First-principles data

Compound  Method  Remark  Reaction energy to form it from the gases CH₄, H₂O and H₂ [eV]
CHOH adsorbate on the silicon-terminated (112) face of tetragonal-phase WSi₂  rev-vdW-DF2  this method missed its lab check; the surface itself rearranges  1.29